First-principles data

Si, complex of substitutional B and interstitial Cr, charge state +1, Cs symmetry, close to C3v | RPBE at r2SCAN's lattice | mean distance from B to 3 Si neighbours (for the defect's B, 64-site cell, one k-point) 2.123 Å